At the r²SCAN level, the 11 O atoms (those within 4 Å of the defect) at an O vacancy (charge +2; the missing O was bonded to 4 In; nearest metals In at 2.3 Å, In at 2.5 Å, In at 2.5 Å, In at 2.7 Å and In at 3.7 Å) in a-In2O3 (remark: not checked against measurements; a learned potential made the glass; without the cell's charged background, about 0.2 eV higher per unit of positive charge) shows an average defect-induced change in the initial-state O 1s binding energy of the same atoms of 0.17 eV.